DFT results

compound; symmetry; case; functional; remark; result; expt.
Ti9VSi6; P312; -; OFR2; -; DOS near E_F (about ±0.4 eV) 0.674 states/eV per atom; -
Al5N4P; I-4m2; neutral N interstitial, 50-atom cell; HISS; -; DOS near E_F (about ±0.4 eV) 0.054 states/eV per atom; -
fcc Rh; -; substitutional Gd dopant, substitution level 1/27; PBEsol; -; "DOS near E_F (about ±0.4 eV) 1.377 states/eV per atom; electron spin polarization in an energy window around E_F 0.42 %; net magnetic moment of the simulation cell (spin only) 6.715 Bohr magnetons; maximum local spin moment 6.830 Bohr magnetons"; -
MnFeAs; P-62m; -; PBEsol; -; "DOS near E_F (about ±0.4 eV) 0.659 states/eV per atom; electron spin polarization in an energy window around E_F -52.22 %; maximum local spin moment 2.957 Bohr magnetons"; MnFeAs (Cu2Sb type, P4/nmm): ordered moment = 3.6 μB (for Mn, M(II) site, mainly Mn)
TiMoGe4; C2/m; neutral Ge vacancy (next to 5 Ge, 3 Mo and 2 Ti), 36-atom cell; r²SCAN; -; DOS near E_F (about ±0.4 eV) 0.459 states/eV per atom; -
ZrNbGa; P4/nmm; neutral Ga on the Zr site, 24-atom supercell; vdW-DF3-opt2; -; DOS near E_F (about ±0.4 eV) 0.758 states/eV per atom; -
TiMo2AlC2; P63/mmc; Re substitutional on Mo, substitution level 1/16; r2SCAN+SOC; -; DOS near E_F (about ±0.4 eV) 0.432 states/eV per atom; -
PdNi2Ge2; P1; -; HSE06; -; DOS near E_F (about ±0.4 eV) 0.280 states/eV per atom; -
Ba4Ag2O; P21/m; neutral Ag vacancy (site 1 of 2), 28-atom cell; r²SCAN; -; DOS near E_F (about ±0.4 eV) 0.720 states/eV per atom; -
VPd2Zn; P4/mmm; -; HSE12; -; DOS near E_F (about ±0.4 eV) 0.372 states/eV per atom; -
LaCoAs2; C2/m; -; LDA; -; "DOS near E_F (about ±0.4 eV) 0.626 states/eV per atom; electron spin polarization in an energy window around E_F 3.90 %; maximum local spin moment 0.737 Bohr magnetons"; -
Fe6Pt3PdNi2; P4/mmm; Co substitutional on Fe (site 1 of 3), doped with 16.7% cobalt; HSE06; -; "DOS near E_F (about ±0.4 eV) 0.456 states/eV per atom; electron spin polarization in an energy window around E_F -53.57 %; net magnetic moment of the simulation cell (spin only) 20.82 Bohr magnetons; maximum local spin moment 3.403 Bohr magnetons"; -
NbTi2SiC4; P3m1; B substitutional on C (next to 3 Si and 1 Ti), substitution level 1/16; HSE06; -; DOS near E_F (about ±0.4 eV) 0.278 states/eV per atom; -
Ti6Al2N; Fm-3m; -; r2SCAN+D3(BJ)-ATM; -; DOS near E_F (about ±0.4 eV) 1.004 states/eV per atom; -
YRh3Sn2; P6mm; Bi substitutional on Sn, substitution level 1/12; r²SCAN; -; DOS near E_F (about ±0.4 eV) 0.302 states/eV per atom; -
Co2AuAgSn4; P2/m; neutral Ag vacancy defect, 32-atom supercell; r²SCAN; -; DOS near E_F (about ±0.4 eV) 0.627 states/eV per atom; -
Y4Au3Al; Pmm2; Cu substitutional on Au (site 1 of 3), substitution level 1/12; PBEsol; -; DOS near E_F (about ±0.4 eV) 0.859 states/eV per atom; -
Mg11YCu; C2/m; Li substitutional on Mg (next to 1 Cu, 9 Mg and 2 Y), doped with 2.27% lithium; r2SCAN+D3(BJ)-ATM; doubtful; DOS near E_F (about ±0.4 eV) 0.463 states/eV per atom; -
CsRbHgF6; P3m1; neutral Li interstitial, 27-atom supercell; N12; -; DOS near E_F (about ±0.4 eV) 0.586 states/eV per atom; -
Co7Ge2Si2; P-6m2; neutral Co on the Si site, 33-atom supercell; r²SCAN; -; "DOS near E_F (about ±0.4 eV) 0.691 states/eV per atom; electron spin polarization in an energy window around E_F -41.03 %; net magnetic moment of the simulation cell (spin only) 23.05 Bohr magnetons; maximum local spin moment 2.107 Bohr magnetons"; -
Ba2Ir2SnSi; P4mm; Sb substitutional on Sn, substitution level 1/4; HSE06; -; DOS near E_F (about ±0.4 eV) 0.480 states/eV per atom; -
TaNbSn; I4mm; -; AM05; -; DOS near E_F (about ±0.4 eV) 0.539 states/eV per atom; -
W3MoGe4Si4; P4mm; neutral Mo vacancy, 48-atom cell; HISS; -; DOS near E_F (about ±0.4 eV) 0.130 states/eV per atom; -
Hf2TiTaN; P4/mmm; neutral Ta vacancy defect, 40-atom supercell; PBEsol; -; DOS near E_F (about ±0.4 eV) 0.768 states/eV per atom; -
Fe2PtPdSi2; P4mm; Os substituting for Fe, 1 in 8; HSEsol; doubtful: the cells may differ in a second way, such as a distortion that only some of them made, so their differences needn't come from the stated change; "DOS near E_F (about ±0.4 eV) 0.223 states/eV per atom; electron spin polarization in an energy window around E_F -23.17 %; net magnetic moment of the simulation cell (spin only) 18.09 Bohr magnetons; maximum local spin moment 2.940 Bohr magnetons"; -
In8TeSeS2; Cm; -; PBEsol+D3(BJ); -; DOS near E_F (about ±0.4 eV) 0.309 states/eV per atom; -
Sc3ZrCo8; R3m; -; r²SCAN; -; DOS near E_F (about ±0.4 eV) 1.245 states/eV per atom; -
Ag5Cu; P-3m1; Li substituting for Cu, 1 in 4; r2SCAN+rVV10; -; DOS near E_F (about ±0.4 eV) 0.238 states/eV per atom; -
Y2HfPt3Si4; P-4m2; Ni substitutional on Pt (8-fold site), substitution level 1/9; HSE06; -; DOS near E_F (about ±0.4 eV) 0.268 states/eV per atom; -
Pt3Ag2; P1; Mg substitutional on Ag (site 3 of 4), substitution level 1/12; HSE12; -; DOS near E_F (about ±0.4 eV) 0.450 states/eV per atom; -
Ca3Pd4Al4; I-42m; Ni substituting for Pd, 1 in 12; r²SCAN; -; DOS near E_F (about ±0.4 eV) 0.462 states/eV per atom; -
Sc4ZrNi2Bi; Fmmm; Ag substitutional on Bi, substitution level 1/4; r²SCAN; -; DOS near E_F (about ±0.4 eV) 0.960 states/eV per atom; -